Simulation summary

r²SCAN run on rhombohedral Bi₂Te₃ finished: formation energy = -0.3 eV per atom [experimental value: formation enthalpy = -0.1622 eV/atom (298 K)]